{"formula": "amorphous ternary oxide containing gallium and zinc in a mole ratio of 1 to 5", "case": "Zn atom (bonded to 4 O; 3.94 Å from the defect) at an O vacancy holding one H (charge +1; as H on metal; the missing O was bonded to 1 Ga and 3 Zn; nearest metals Zn at 1.7 Å, Zn at 2.1 Å, Zn at 2.2 Å, Ga at 3.0 Å and Zn at 3.4 Å)", "xc": "LAK on r²SCAN geometries", "remark": "such values missed their lab check; a learned potential made the glass", "QCC C_Q for Zn-67 [MHz]": 31.5}